First-principles data

trigonal BrH2Y in P-3m1, trigonal
functional: r²SCAN
r2SCAN gap without the coupling: 1.96 eV

tetragonal CaF4Sn in P4/mmm, tetragonal
functional: r2SCAN + SOC
valence spin splitting: 0.00 meV
valence spin splitting coefficient α: 0.00 eV Å
conduction spin splitting: 0.00 meV
conduction spin splitting coefficient α: 0.00 eV Å

TaNb6Ga in Pm-3
functional: r²SCAN
nearest neighbours (Nb–Nb): 2.58 Å
nearest neighbours (Ta–Nb): 2.91 Å
nearest neighbours (Nb–Ga): 2.93 Å

tetragonal Cu2Pd9W in P4/mmm, tetragonal
functional: r²SCAN
electrons per atom (filled shells, W 5d): 4.7
band centre from the Fermi level (filled shells, W 5d): -3.56 eV
electrons per atom (filled shells, Pd 4d): 9.3
band centre from the Fermi level (filled shells, Pd 4d): -2.95 eV
electrons per atom (filled shells, Cu 3d): 9.8
band centre from the Fermi level (filled shells, Cu 3d): -2.02 eV

monoclinic BBiNi2O10P2 in P21/m, monoclinic
functional: HSE06
sizes of the largest moments within atomic spheres (Ni): 1.74 μB

CdGa2I2Br2 in C2/m
functional: r2SCAN+rVV10
field gradient Vzz (I): -22.7 ×10²¹ V/m²
field gradient's asymmetry (I): 0.38
quadrupole coupling size (I): 378 MHz
highest NQR line (I): 110 MHz
field gradient Vzz (Br): 11.7 ×10²¹ V/m²
field gradient's asymmetry (Br): 0.06

MnPd6Cu2 in C2/m
functional: r²SCAN
shear modulus: 55.2 GPa
Young's modulus: 149 GPa
Poisson ratio: 0.35
density: 10.7 g/cm³
hydrostatic bulk modulus: 169 GPa
universal anisotropy index: 1.8

CaLaRh2Ga4 in Amm2
functional: r²SCAN
mean Bader basin volume (Ca): 13.8 Å³
mean Bader basin volume (La): 22.1 Å³
mean Bader basin volume (Rh): 22.0 Å³
mean Bader basin volume (Ga): 19.1 Å³

monoclinic Ac2CuOP2 in C2/m, monoclinic
functional: r²SCAN
electron density of states mass: 0.71 m_e
effective density of conduction states at 300 K: 1.5e+19 per cm³
distance to the next conduction band: 0.68 eV
hole mass: 0.57 m_e
hole density of states mass: 1.6 m_e
effective density of valence states at 300 K: 4.9e+19 per cm³

orthorhombic Cl5CsPd2 in Pnma, orthorhombic
functional: r2SCAN+rVV10
nearest neighbours (Pd–Cl): 2.27 Å
nearest neighbours (Cs–Cl): 3.48 Å

tetragonal BaNp2O7Rb2 in I4/mmm, tetragonal
functional: r2SCAN+U
net magnetic moment: 0.00 μB per atom

tetragonal BeCd4S5 in I-4, tetragonal
functional: r²SCAN
hole mass (in the ab plane): 0.98 m_e
hole mass (along c): 1.1 m_e

hexagonal AlLaPdPt in P-6m2, hexagonal
functional: r²SCAN
interband ε2 (3 eV): 13
interband ε2 (5 eV): 6.7

hexagonal Au9Ba4In13 in P-6m2, hexagonal
functional: r²SCAN
states at the Fermi level: 0.41 per eV per atom

monoclinic CsMnS4Sr in P21/m, monoclinic
functional: r2SCAN+rVV10
net magnetic moment: 0.29 μB per atom

tetragonal AlAmO4Sr in I4mm, tetragonal
functional: r²SCAN
energy above hull: 18 meV/atom
cohesive energy: 5.95 eV/atom
density: 8.16 g/cm³

trigonal CGaMoTa in P-3m1, trigonal
functional: r²SCAN
shear modulus: 108 GPa
Young's modulus: 277 GPa
Poisson ratio: 0.28
density: 10.9 g/cm³
hydrostatic bulk modulus: 207 GPa
universal anisotropy index: 0.58

tetragonal FeNbTi2 in P4/mmm, tetragonal
functional: r²SCAN
plasma frequency: 4.61 eV
rms Fermi velocity: 4.21 ×10⁵ m/s
resistivity times mean free path: 10.2 ×10⁻¹⁶ Ω m²
lowest plasma frequency: 3.56 eV
highest plasma frequency: 5.05 eV
resistivity times mean free path along best axis: 8.79 ×10⁻¹⁶ Ω m²

tetragonal Ag2SiTe4Zn in I-4, tetragonal
functional: r2SCAN+rVV10
gap slope with pressure: 60.9 meV/GPa
calculated gap slope with log volume: -3.05 eV
calculated least direct gap slope with log volume: -3.05 eV
hydrostatic bulk modulus: 50.1 GPa

trigonal CaCl6RbSc in P-31c, trigonal
functional: r2SCAN+rVV10
mean Bader charge (Rb): 0.89 e
mean Bader charge (Ca): 1.60 e
mean Bader charge (Sc): 2.03 e
mean Bader charge (Cl): -0.75 e

monoclinic AlGe2Ni8 in C2/m, monoclinic
functional: r²SCAN
width of hyperbolic range: 0.00 eV
mean interband ε2 from 800 to 2500 nm: 41

orthorhombic In2Sc5Zr in Pbam, orthorhombic
functional: r²SCAN
elastic constant (C11): 136 GPa
elastic constant (C12): 24.1 GPa
elastic constant (C13): 50.6 GPa
elastic constant (C22): 136 GPa
elastic constant (C23): 50.4 GPa
elastic constant (C33): 109 GPa

hexagonal InSb3Zr5 in P63/mcm, hexagonal
functional: r²SCAN
electrons per atom (filled shells, Zr 4d): 3.3
band centre from the Fermi level (filled shells, Zr 4d): -2.16 eV
electrons per atom (filled shells, In 5s): 1.1
band centre from the Fermi level (filled shells, In 5s): -6.39 eV
electrons per atom (filled shells, In 5p): 2.2
band centre from the Fermi level (filled shells, In 5p): -3.05 eV

cubic CuPdPtSc in F-43m, cubic
functional: r²SCAN
plasma frequency: 4.95 eV
rms Fermi velocity: 5.46 ×10⁵ m/s
resistivity times mean free path: 11.7 ×10⁻¹⁶ Ω m²